First-principles data

compound  system  functional  remark  tail tilt ⟨θ⟩ from the surface normal [degrees]
clean GaN(10-10)  ordered monolayer of the thiol C6HF5S (R-SH → RS* + H*, R = pentafluorophenyl, H* on a surface anion), 2.43 molecules per nm², 2 per cell  rev-vdW-DF2  this kind of calculation missed its lab check; such tilts were far too large  65
bare α-Al2O3(1-102)  ordered monolayer of the alcohol C12H26O (R-OH → RO* + H*, R = dodecyl, H* on a surface anion), 2.74 molecules per nm², 2 per cell  rev-vdW-DF2  this kind of calculation missed its lab check; such tilts were far too large  61.5
clean monoclinic ZrO2(001)  ordered monolayer of the carboxylic acid C11H5F17O2 (R-COOH → RCOO* + H*, R = 1H,1H,2H,2H-perfluorodecyl, H* on a surface anion), 2.48 molecules per nm², 2 per cell  rev-vdW-DF2  this kind of calculation missed its lab check; such tilts were far too large; includes a rearrangement of the surface  51.5
pristine Ti(0001)  ordered monolayer of the phosphonic acid C4H11O3P (R-PO(OH)2 → RPO3H* + ½ H2, R = butyl), 3.85 molecules per nm², 2 per cell  rev-vdW-DF2  this kind of calculation missed its lab check; r2SCAN+rVV10's magnetism here may be an artefact; such tilts were far too large; without spin, though the layer may be magnetic  35